Calculated properties

tetragonal YOI in P4/nmm, ultrathin sheet, 2 layers / HSE06@PBE / ionization energy 6.85 eV
(11-20) rhombohedral RbO3Cl surface in R3m, 6.1 Å film / DFT-PBE / ionization energy 6.49 eV
MoTe2 in P21/m, sheet, 3 layers / rev-vdW-DF2 / density of states within about 0.2 eV of the Fermi energy 0.318 states/eV per atom
(110) tetragonal ordered Ge0.5Si0.5O2 surface in I4_1md, 8.7 Å film / DFT-PBE / theoretical Eg 2.79 eV
(100) tetragonal Sr4Bi2O surface in I4/mmm, 7.6 Å film / DFT-PBE / E_vac − EF 3.14 eV
MnPdGe, (10-10) thin film, about 10 Å thick / DFT-PBEsol / E_vac − EF 4.55 eV
(100) θ-Al2O3 surface in C2/m, 11.4 Å film / DFT (LDA) / theoretical Eg 4.51 eV [observed: bulk Al2O3 (θ, C2/m): band gap 7.4 eV]
Hg3S2Te in P3m1, Mn substituting for Hg (next to 3 S and 1 Te), 1 in 12 / DFT-PBE (remark: doubtful: the moment doesn't fit the electron count, so bands are partly filled on this k-mesh) / theoretical occupied-unoccupied gap 0.000 eV
TlVC2 in R3m, neutral Tl vacancy, 28-atom cell / DFT-PBE (remark: doubtful: the moment doesn't fit the electron count, so bands are partly filled on this k-mesh) / total spin magnetic moment of the cell 0.782 μB / largest on-site spin moment 0.078 μB
NbS2, ultrathin sheet / DFT-r2SCAN / lattice parameter a 3.352 Å / thickness excluding van der Waals radii 3.099 Å
LiIO3 in P63, N substituting for O, 16.7% N / LAK / total spin magnetic moment of the cell 1 μB / largest on-site spin moment 0.608 μB
(11-20) trigonal ordered In0.5Ga0.5P surface in P3m1, 6.0 Å film / PET-OMat-S (machine-learned potential) / surface energy 0.57 J/m2